We ran PBE0-D3(BJ)//ωB97X-D3(BJ) on the gas-phase dissociation Ir(NMe2)3 → Ir(NMe2)2 + NMe2 (remark: not checked against measurements) and found that its bond dissociation energy at 0 K is 2.95 eV.
When the gas-phase dissociation TiCpBr → TiBr + Cp is calculated with r2SCAN-D4//ωB97X-D3(BJ) (remark: not checked against measurements), the bond dissociation energy at 0 K is 4.46 eV.
We ran r2SCAN-D4//ωB97X-D3(BJ) on the gas-phase dissociation AcOnBu → CH3CH2CH2CHOC(O)CH3 + H (parent molecule: butyl acetate) (remark: not checked against measurements) and found that its bond dissociation energy at 0 K is 3.88 eV.
We ran PBE0-D3(BJ)//ωB97X-D3(BJ) on the gas-phase dissociation InF3(SMe2) → InF3 + Me2S (remark: not checked against measurements) and found that its bond dissociation energy at 0 K is 1.32 eV.
When the gas-phase dissociation CH2=C=CH2 → CH2C≡CH + H (parent molecule: allene) is calculated with PBE0-D3(BJ)//ωB97X-D3(BJ) (remark: not checked against measurements), the bond dissociation energy at 0 K is 3.76 eV.
When the removal of OH from gaseous SiCl$_2$(OH)$_2$ to leave SiCl$_2$(OH) is calculated with r2SCAN-D4//ωB97X-D3(BJ) (remark: not checked against measurements), the bond dissociation energy at 0 K is 5.41 eV.
When W–OH bond cleavage in gas-phase W(OH) is calculated with B2GP-PLYP-D3(BJ)//ωB97X-D3(BJ) (remark: not checked against measurements; includes a large, rough spin-orbit shift; a ground state's spin is unsure), the bond dissociation energy at 0 K is 4.64 eV.
We ran PBE0-D3(BJ)//ωB97X-D3(BJ) on the gas-phase dissociation Ti(MeCp)Br3 → Ti(MeCp)Br2 + Br (remark: not checked against measurements) and found that its bond dissociation energy at 0 K is 2.96 eV.
When the gas-phase dissociation nPr → C3H6 + H (parent molecule: propyl radical) is calculated with B2GP-PLYP-D3(BJ)//ωB97X-D3(BJ) (remark: not checked against measurements), the bond dissociation energy at 0 K is 1.37 eV.
When SiHFBr$_2$ → SiHFBr + Br (gas phase) is calculated with CCSD(T)//ωB97X-D3(BJ) (remark: not checked against measurements), the bond dissociation energy at 0 K is 4.05 eV.
When the gas-phase dissociation SF4Br → SF4 + Br is calculated with ωB97M-V//ωB97X-D3(BJ) (remark: not checked against measurements; a species has a lower, rearranged form; the neutral has a lower form), the bond dissociation energy at 0 K is -0.88 eV.
When the gas-phase dissociation MoO2EtCl → Mo(O)EtCl + O is calculated with B2GP-PLYP-D3(BJ)//ωB97X-D3(BJ) (remark: not checked against measurements; a ground state's spin is unsure), the bond dissociation energy at 0 K is 6.72 eV.
We ran r2SCAN-D4//ωB97X-D3(BJ) on the gas-phase dissociation MgMe2 → MgMe + CH3 (remark: not checked against measurements) and found that its bond dissociation energy at 0 K is 2.44 eV.
When the gas-phase dissociation BMe2Et → BMeEt + CH3 is calculated with r2SCAN-D4//ωB97X-D3(BJ) (remark: not checked against measurements), the bond dissociation energy at 0 K is 4.06 eV.
We ran r2SCAN-D4//ωB97X-D3(BJ) on bond breaking in a free BaO molecule to give neutral Ba and O atoms (remark: not checked against measurements) and found that its bond dissociation energy at 0 K is 6.21 eV.
We ran B2GP-PLYP-D3(BJ)//ωB97X-D3(BJ) on the gas-phase dissociation InH2(OSiMe3) → InH2 + OSiMe3 (remark: not checked against measurements) and found that its bond dissociation energy at 0 K is 4.25 eV.
When the removal of CF$_2$ from gaseous CF$_2$CFCF$_2$ to leave C$_2$F$_3$ (parent molecule: pentafluoroallyl radical) is calculated with ωB97M-V//ωB97X-D3(BJ) (remark: not checked against measurements), the bond dissociation energy at 0 K is 3.27 eV.
We ran B2GP-PLYP-D3(BJ)//ωB97X-D3(BJ) on CS$_2$ → CS + S (gas phase) (remark: not checked against measurements) and found that its bond dissociation energy at 0 K is 4.68 eV.
We ran ωB97M-V//ωB97X-D3(BJ) on the gas-phase dissociation NbCl4(NCO) → NbCl3(NCO) + Cl (remark: not checked against measurements) and found that its bond dissociation energy at 0 K is 2.84 eV.
When SiHF$_2$I → SiHFI + F (gas phase) is calculated with B2GP-PLYP-D3(BJ)//ωB97X-D3(BJ) (remark: not checked against measurements), the bond dissociation energy at 0 K is 6.60 eV.
When bond breaking in a free VBr molecule to give neutral V and Br atoms is calculated with r2SCAN-D4//ωB97X-D3(BJ) (remark: not checked against measurements; includes a large, rough spin-orbit shift; a ground state's spin is unsure), the bond dissociation energy at 0 K is 4.35 eV.
We ran ωB97M-V//ωB97X-D3(BJ) on the gas-phase dissociation RuMe(CO)2 → Ru(CO)2 + CH3 (remark: not checked against measurements) and found that its bond dissociation energy at 0 K is 2.30 eV.
We ran ωB97M-V//ωB97X-D3(BJ) on the gas-phase dissociation P(OEt)3 → P(OEt)2 + OEt (remark: not checked against measurements; a structure keeps a stray imaginary mode) and found that its bond dissociation energy at 0 K is 3.93 eV.
When the gas-phase dissociation Hf(MeCp)2Me(OMe) → Hf(MeCp)Me(OMe) + MeCp is calculated with B2GP-PLYP-D3(BJ)//ωB97X-D3(BJ) (remark: not checked against measurements), the bond dissociation energy at 0 K is 4.27 eV.